Calculated properties

[DFT-r2SCAN] TiTa2Mn3 (P4/mmm): nearest neighbours (Ta–Mn) = 2.61 Å, nearest neighbours (Ti–Mn) = 2.61 Å
[r²SCAN+rVV10] Cs3PdAu2Br9 (P-3m1): nearest neighbours (Pd–Br) = 2.59 Å, nearest neighbours (Au–Br) = 2.68 Å, nearest neighbours (Cs–Br) = 3.75 Å
[DFT-r2SCAN] cubic NbMnRuSi (#216): nearest neighbours (Mn–Si) = 2.58 Å, nearest neighbours (Nb–Mn) = 2.58 Å, nearest neighbours (Ru–Si) = 2.58 Å
[DFT-r2SCAN] monoclinic PuTaO6 (#12): nearest neighbours (Ta–O) = 1.97 Å, nearest neighbours (Pu–O) = 1.99 Å
[r²SCAN+rVV10] monoclinic C10H22Br2N2 (#15): nearest neighbours (H–N) = 1.05 Å, nearest neighbours (C–H) = 1.09 Å, nearest neighbours (H–Br) = 2.18 Å
[DFT-r2SCAN] orthorhombic TiO(SeO4) (#62): nearest neighbours (Se–O) = 1.62 Å, nearest neighbours (Ti–O) = 1.79 Å
[DFT-r2SCAN] cubic TiMnRuAl (#216): nearest neighbours (Ru–Al) = 2.63 Å, nearest neighbours (Ti–Mn) = 2.63 Å
[DFT-r2SCAN] Mn2Co2Ni2InAl (P-4m2): nearest neighbours (Mn–Co) = 2.49 Å, nearest neighbours (Mn–Ni) = 2.49 Å, nearest neighbours (Ni–Al) = 2.49 Å, nearest neighbours (Co–In) = 2.60 Å
[DFT-r2SCAN] orthorhombic MgNi2Ga5 (#71): nearest neighbours (Ni–Ga) = 2.32 Å, nearest neighbours (Mg–Ni) = 2.86 Å
[DFT-r2SCAN] LiSrRu2O8 (C2/m): nearest neighbours (Ru–O) = 1.71 Å, nearest neighbours (Li–O) = 2.02 Å, nearest neighbours (Sr–O) = 2.53 Å
[r²SCAN+rVV10] triclinic C11H14BrNO2 (#2): nearest neighbours (C–Br) = 1.91 Å
[DFT-r2SCAN] rhombohedral Gd2Pd6Si (#166): nearest neighbours (Pd–Si) = 2.38 Å, nearest neighbours (Gd–Pd) = 2.92 Å
[DFT-r2SCAN] Ca4GaNbO8 (P21/c): nearest neighbours (Ga–O) = 1.82 Å, nearest neighbours (Nb–O) = 1.88 Å, nearest neighbours (Ca–O) = 2.23 Å
[r²SCAN+rVV10] PtIn10Se10 (Pbam): nearest neighbours (In–Se) = 2.52 Å, nearest neighbours (Pt–In) = 2.61 Å
[DFT-r2SCAN] monoclinic YGeF7 (#4): nearest neighbours (Ge–F) = 1.79 Å, nearest neighbours (Y–F) = 2.15 Å
[DFT-r2SCAN] tetragonal Mg4ScS5 (#139): nearest neighbours (Mg–S) = 2.59 Å, nearest neighbours (Sc–S) = 2.59 Å